We ran LDA on the neutral point defect Zn_Co in orthorhombic ZrCoZn₄ (Pmma) (24-atom cell, from the pure elements) (remark: doubtful: it includes the strain energy of another functional's geometry) and found that its formation energy is 0.2 eV.
When the neutral point defect V_F in cubic AgTeF₆ (Fm3̄m) (32-atom cell, from the pure elements) is calculated with GGA-PBEsol, the formation energy is 2.0 eV.